First-principles data

r2SCAN+rVV10 run on adatom on Ni(111), reaction NiCl2* + PMe3(g) → NiCl2(PMe3)* at the added Ni atom (originally bonded to 3 Ni), lateral cell area of 1.30 nm² (remark: not checked against measurements; a state may be metastable) finished: reaction energy of the ligand uptake step = -1.94 eV
RPBE//r2SCAN+rVV10 run on fluorinated α-Al2O3(0001), with 10.2 F per nm², reaction Al* + F* + Zn(C2H5)2(g) → Al(C2H5)* + ZnF(C2H5)(g) at a top Al atom (originally bonded to 3 F and 3 O), in a rebuilt form of the surface, 1.37 nm² cell (remark: not checked against measurements; a state may be metastable; the surface has many rebuilt forms, and lower ones may exist) finished: reaction energy of the ligand uptake step = 0.63 eV
ωB97M-V//r2SCAN+rVV10 run on alpha-AlF3 (01-12), 6-fold coordinated site, reaction Al(CH3CN)* + CH3CN(g) → Al(CH3CN)2* at a top Al atom (originally bonded to 6 F), lateral cell area of 1.92 nm² (remark: not checked against measurements; a state may be metastable) finished: reaction energy of the ligand uptake step = 0.28 eV
ωB97M-V//r2SCAN+rVV10 run on ZnF2 (101) surface, reaction Zn(acac)* + F* + Sn(acac)2(g) → Zn(acac)2* + SnF(acac)(g) at a top Zn atom (originally bonded to 5 F), lateral cell area of 1.32 nm² (remark: not checked against measurements; a state may be metastable) finished: reaction energy of the ligand uptake step = -0.44 eV
RPBE//r2SCAN+rVV10 run on GaF3(01-12) with one added GaF3 unit, reaction Ga(OCH3)* + F* + Si(CH3)3(OCH3)(g) → Ga(OCH3)2* + SiF(CH3)3(g) at the added Ga atom (originally bonded to 6 F), lateral cell area of 2.01 nm² (remark: not checked against measurements; a state may be metastable) finished: reaction energy of the ligand uptake step = -0.51 eV
RPBE//r2SCAN+rVV10 run on β-ZrF4(100) with one added ZrF4 unit, reaction Zr(CH3COO)* + F* + CH3COOH(g) → Zr(CH3COO)2* + HF(g) at the added Zr atom (originally bonded to 6 F), 1.54 nm² cell (remark: not checked against measurements) finished: reaction energy of the ligand uptake step = 0.15 eV
RPBE//r2SCAN+rVV10 run on alpha-PdCl2(110), reaction Pd(CH3CN)* + CH3CN(g) → Pd(CH3CN)2* at a top Pd atom (originally bonded to 4 Cl), lateral cell area of 1.55 nm² (remark: not checked against measurements; a state may be metastable) finished: reaction energy of the ligand uptake step = 0.21 eV
HSE06-D3(BJ)//r2SCAN+rVV10 run on ScF3(100) at its fivefold site, reaction Sc* + PEt3(g) → Sc(PEt3)* at a top Sc atom (originally bonded to 5 F), 1.62 nm² cell (remark: not checked against measurements; includes a rearrangement of the surface) finished: reaction energy of the ligand uptake step = -1.91 eV
RPBE//r2SCAN+rVV10 run on FeF3(01-12) (5-fold-coordinated site), reaction FeCl2* + F* + SiCl4(g) → FeCl3* + SiFCl3(g) at a top Fe atom (originally bonded to 5 F), lateral cell area of 1.33 nm² (remark: not checked against measurements; a state may be metastable) finished: reaction energy of the ligand uptake step = -0.38 eV
ωB97M-V//r2SCAN+rVV10 run on F-covered bixbyite In2O3(111) with 3.4 F atoms per nm², reaction In(tfac)* + F* + Htfac(g) → In(tfac)2* + HF(g) (tfac = trifluoroacetylacetonate) at a top In atom (originally bonded to 3 O and 3 F), lateral cell area of 1.78 nm² (remark: not checked against measurements; a state may be metastable) finished: reaction energy of the ligand uptake step = 0.23 eV
rev-vdW-DF2//r2SCAN+rVV10 run on CrF3(01-12) at its fivefold site, reaction Cr* + F* + CH4(g) → Cr(CH3)* + HF(g) at a top Cr atom (originally bonded to 5 F), 1.27 nm² cell (remark: not checked against measurements; its electronic state is in doubt) finished: reaction energy of the ligand uptake step = 1.83 eV
HSE06-D3(BJ)//r2SCAN+rVV10 run on AlN (0001) slab carrying 0.75 F per top Al, reaction Al* + F* + Zn(C2H5)2(g) → Al(C2H5)* + ZnF(C2H5)(g) at a top Al atom (originally bonded to 3 N and 3 F), lateral cell area of 1.33 nm² (remark: not checked against measurements; the polar slab has an unscreened field) finished: reaction energy of the ligand uptake step = 0.25 eV